| Compound | Case | Theory | Remark | Result |
|---|---|---|---|---|
| Si(111), with one H on each top Si atom | etch step (*Si)3Si• + HCl(g) → (*Si)3SiCl + H(g) (the dangling bond taking Cl from HCl), 1.15 nm² cell | HSE06-D3(BJ)//r²SCAN+rVV10 with a ωB97M-V cluster correction | r2SCAN+rVV10 missed its lab check on barriers; semilocal DFT tends to lower or remove radicals' barriers | E(TS) − E(adsorbed reactants) 0.91 eV; energy of the transition state with respect to the infinitely separated reactants 0.78 eV; E(TS) − E(adsorbed products) 0.53 eV |
| otherwise hydrogen-covered (0001) face of 4H-SiC with bilayer steps | reaction C2H5* → H* + C2H4(g) (β-hydride elimination; the group's β H atom goes to the C atom that bore the alkyl) at two neighbouring atoms of a step's edge (C-C2H5 and C-H), 2.62 nm² supercell | RPBE//r²SCAN+rVV10 | not checked against measurements; a lower path may exist | activation energy 3.23 eV; reverse activation barrier measured from the adsorbed final state 3.34 eV |
| bare W(110) | reaction AlMe2* → AlMe* + Me* (further dissociation; following AlMe3 → AlMe2* + Me*; the grafted Al is bonded to four W of the surface), 1.13 nm² cell | r²SCAN+rVV10 | not checked against measurements | activation barrier relative to the start of the reaction pathway 0.00 eV; reverse activation energy 0.35 eV |
| Si0.5Ge0.5(100)-(2×1) surface, each dimer atom capped by one F | etch step F(g) → F (on the site's own Ge), with none of the surface's bonds parted (the first reaction of F• near the Ge-Ge back bond of (*Ge)2GeF2; once the site has reacted with 1 F2), 1.22 nm² supercell | HSE06-D3(BJ)//r²SCAN+rVV10 | this method missed its lab check on barriers; a barrierless path may exist; another bond may react more easily; its electronic state is in doubt; one random arrangement of the alloy; semilocal DFT tends to lower or remove radicals' barriers; the etchant has already bound at the start; the saddle may be that of another motion | E_a from the initial state of the path 0.82 eV; E_TS − E_separated reactants -2.29 eV |
| vitreous Al2O3 | reaction Al-O + NH3 → Al-NH2 + H-O of one molecule with one Al-O bond, for one 1.83 Å Al–O bond chosen for its low-energy transition state, attacked Al coordinated by 5 O, leaving O by 3 Al, Al–O–Al angles 118° and 148° to that bond | r²SCAN+rVV10 | barely checked against measurements; a learned potential made the glass; other bonds change too; probably about 0.2 eV too low, to judge by coupled cluster on molecules; the search is unsure in glasses with a metal | energy barrier relative to the most stable pre-reaction complex at the bond 0.80 eV |
| bare TiN(100) | reaction [C2H5O]* + Ru(PhEt)(Et-chd) → [C2H5O]Ru(PhEt)* + Et-chd (Ru(PhEt)(Et-chd) = (1-ethyl-1,4-cyclohexadiene)(ethylbenzene)ruthenium) at a full inhibitor layer of ethanol (bound by EtOH → C2H5O* + ½ H2; 6.7 per nm²), less one molecule per cell,, 1.78 nm² cell | r²SCAN+rVV10 | not checked against measurements; from a constrained structure, not a true saddle; its electronic state is in doubt | E_TS − E_IS, with the adsorbed state as initial state (IS) 4.13 eV |
| amorphous InGaZnO4 with 6.9 OH per nm² | etch step HF(g) → F (on 1 In) + H (on 1 O) (HF splitting its H-F bond, starting over In and O), 1.16 nm² cell | r²SCAN+rVV10 | not checked against measurements; no saddle was found; one patch of a glass that a learned potential made; the surface is metastable, as it has a lower form | E_a from the initial state of the path 0.00 eV |
| clean Ge(001)-(2×1) | reaction SiH3CH3(g) → SiH2CH3* + H* (dissociative adsorption) at neighbouring atoms of two dimers in one row (bare Ge and bare Ge), 2.56 nm² supercell | rev-vdW-DF2//r²SCAN+rVV10 | r2SCAN+rVV10 missed its lab check on barriers | surface reaction barrier from the adsorbed reactant, E_act 0.65 eV; E_TS − E(separated reactants) 0.25 eV; reverse activation energy 1.34 eV; E_a,overall (largest energy increase from any state to a later one) 0.65 eV |
| Cl-covered m-HfO2(-111) (terminal: 2.3 nm⁻², bridging: 6.9 nm⁻²) | reaction Cl* + MoOCl4 → MoOCl5* (bound by one of its O in the place of that Cl), surface cell area 1.31 nm² | optB88-vdW//r²SCAN+rVV10 | r2SCAN+rVV10 missed its lab check on barriers; includes the strain of a crowded layer | E_TS − E_IS, with the adsorbed state as initial state (IS) 0.89 eV; energy of the transition state with respect to the separated reactants 0.18 eV |
| amorphous SiO2 with 4.1 OH per 100 Å² of surface | reaction O-H* + MoF6 → O-MoF5* + HF at a full inhibitor layer of bis(dimethylamino)dimethylsilane (bound by SiMe2(NMe2)2 + H* → SiC4H12N* + C2H7N; 2.1 per nm²), less one molecule per cell,, surface cell area 1.45 nm² | r²SCAN+rVV10 | not checked against measurements; its electronic state is in doubt; one patch of a glass that a learned potential made; the reference layer relaxed to a lower form; the slab has a lower form | E_TS − E_IS, with the adsorbed state as initial state (IS) 0.93 eV |
| amorphous Ta2O5 with 4.7 OH per 100 Å² of surface | reaction MoO2Br2 → MoO2Br* + Br*, surface cell area 1.27 nm² | r²SCAN+rVV10 | this method missed its lab check on barriers; a higher saddle may lie on the way; includes a surface proton's move; one patch of a glass that a learned potential made; other bonds change too; the saddle may be that of another motion; the slab has a lower form | E_TS − E_IS, with the adsorbed state as initial state (IS) 0.13 eV |
| 2×2 Al-adatom reconstruction of clean AlN(0001) | reaction H2O(g) → OH* + H* (dissociative adsorption; OH goes to the Al rest atom and H to the Al adatom) at an adatom and the nearest rest atom (bare Al and bare Al), cell area 1.00 nm² | RPBE//r²SCAN+rVV10 | r2SCAN+rVV10 missed its lab check on barriers | E(TS) − E(adsorbed reactants) 0.33 eV; barrier height measured from the separated reactants -0.86 eV; reverse activation energy 1.15 eV |
| bare CoSi2(111) slab with a Si-Co-Si top trilayer | reaction SiMe3(NMe2) → C5H14NSi* + H* (by C-H scission; SiMe3(NMe2) = (dimethylamino)trimethylsilane), surface cell area 1.10 nm² | RPBE//r²SCAN+rVV10 | r2SCAN+rVV10 missed its lab check on barriers | E_TS − E_IS, with the adsorbed state as initial state (IS) 0.29 eV; energy of the transition state with respect to the separated reactants 0.74 eV |
| clean (101) surface of anatase TiO2 | etch step *TiCl3 + HCl(g) → *TiCl3-Cl + H (on 1 O) (HCl splitting its H-Cl bond; once the site has reacted with 3 HCl), 1.16 nm² supercell | r²SCAN+rVV10 | not checked against measurements; a higher saddle may lie on the way; a lower path may exist; the saddle covers only a later part of the step; the saddle may be that of another motion | forward activation barrier starting from the adsorbed reactant 0.43 eV; E_TS − E_separated reactants -0.28 eV |
| clean Ru(0001) | reaction SiMe2(NMe2)2 → C6H17N2Si* + H* (by C-H scission; SiMe2(NMe2)2 = bis(dimethylamino)dimethylsilane), surface cell area 1.01 nm² | RPBE//r²SCAN+rVV10 | r2SCAN+rVV10 missed its lab check on barriers | E_TS − E_IS, with the adsorbed state as initial state (IS) 0.47 eV; energy of the transition state with respect to the separated reactants 1.33 eV |
| H-terminated In0.5Ga0.5P(001)-(2×2) | reaction Al(CH3)3(g) + H* → Al(CH3)2* + CH4(g) (exchange with a surface group; the molecule's C atom bonds to the surface group's H atom, and the rest of the molecule stays on the surface) at a surface P atom, one H per dimer, 1.28 nm² cell | HSE06-D3(BJ)//r²SCAN+rVV10 | not checked against measurements; one random arrangement of the alloy | surface reaction barrier from the adsorbed reactant, E_act 0.90 eV; E_TS − E(separated reactants) -0.44 eV; reverse activation barrier measured from the adsorbed final state 0.95 eV |
| clean Mo(110) | reaction SiH3(NiPr2) → SiH3* + NiPr2* (SiH3(NiPr2) = (diisopropylamino)silane), surface cell area 1.12 nm² | rev-vdW-DF2//r²SCAN+rVV10 | r2SCAN+rVV10 missed its lab check on barriers | E_TS − E_IS, with the adsorbed state as initial state (IS) 0.53 eV; energy of the transition state with respect to the separated reactants -2.38 eV |
| clean Ir(111) | etch step NF3(g) → F (on 1 Ir) + NF2 (on 1 Ir) (NF3 breaking its N-F bond), 1.02 nm² supercell | RPBE//r²SCAN+rVV10 | not checked against measurements | forward activation barrier starting from the adsorbed reactant 0.06 eV; E_TS − E_separated reactants 0.55 eV; reverse activation energy 1.60 eV; E_a,overall (largest rise from any state to a later one) 0.55 eV |